Ag₂ZnSnTe₂S₂ (010) (space group Fmm2) by r2SCAN+rVV10 -> surface formation energy 0.39 J m-2
W₂Mo₂C₃ (10-10) (space group P6₃/mmc) by DFT (r2SCAN) -> surface formation energy 3.28 J m-2
Co₃SiN₄ (110) (space group Pmn2₁) by DFT (r2SCAN) -> surface formation energy 1.32 J m-2
La₃SnC (210) (space group Pm-3m) by r2SCAN+rVV10 -> surface formation energy 1.08 J m-2
Tm₂Pt (011) (space group Pnma) by DFT (r2SCAN) -> surface formation energy 1.29 J m-2
Mn₂Co₂Ni₂SnGe (011) (space group Amm2) by DFT (r2SCAN) -> surface formation energy 1.41 J m-2
AgCd₁₁Zn₄Te₁₅F (11-1) (space group Cm) by DFT (r2SCAN) -> surface formation energy 0.23 J m-2
CuMg₄O₅ (001) (space group Pnnm) by DFT (r2SCAN) -> surface formation energy 1.07 J m-2
SrCa(O₂)(OH)₂ (001) (space group P2₁/m) by DFT (r2SCAN) -> surface formation energy 0.11 J m-2
Ba2P7Br (space group P21/m), (102) surface by DFT (r2SCAN) -> surface formation energy 0.28 J m-2
BaAgAl₃ (103) (space group I4mm) by DFT (r2SCAN) -> surface formation energy 0.84 J m-2
BiCuI₄ (112) (space group P4₁22) by DFT (r2SCAN) -> surface formation energy 0.16 J m-2
SrCdB₂O₅ (21-1) (space group P2₁/c) by DFT (r2SCAN) -> surface formation energy 0.57 J m-2
Ta₃Ge₂C₂ (0001) (space group R-3m) by DFT (r2SCAN) -> surface formation energy 0.74 J m-2
Ta₆NbVP₈ (023) (space group Cmm2) by DFT (r2SCAN) -> surface formation energy 2.42 J m-2
Li₆Cu₄Be₅Sn₄SiS₂₀ (310) (space group I-4) by DFT (r2SCAN) (remark: may be polar) -> surface formation energy 0.67 J m-2
Sn₅O₆ (701) (space group C2/c) by DFT (r2SCAN) -> surface formation energy 0.47 J m-2
pyrochlore Lu2Ge2O7 (space group Fd-3m), (110) surface by DFT (r2SCAN) (remark: may be polar) -> surface formation energy 1.78 J m-2
Ti₆InGa (0001) (space group P-6m2) by DFT (PBEsol) -> surface formation energy 1.97 J m-2
Ba₂O (130) (space group Ibam) by r2SCAN+rVV10 -> surface formation energy 0.29 J m-2
NbW₂B (101) (space group Cmcm) by DFT (r2SCAN) -> surface formation energy 3.38 J m-2
Li₆VO₅Cl (111) (space group F-43m) by DFT (r2SCAN) (remark: may be polar) -> surface formation energy 0.81 J m-2
MnAg₃Au₂ (11-2) (space group C2/m) by DFT (r2SCAN) -> surface formation energy 0.94 J m-2
TiTcSi (001) (space group Pnma) by DFT (r2SCAN) -> surface formation energy 2.57 J m-2